crystal  space group  theory  remark  top zone-centre optical mode [cm⁻¹]
orthorhombic Ag4 Cu1  Immm, no. 71  PET-MAD-S 1.6 (machine-learned potential)  without LO-TO splitting  161
L12 PdCu3  Pm-3m, no. 221  LDA  without LO-TO splitting  259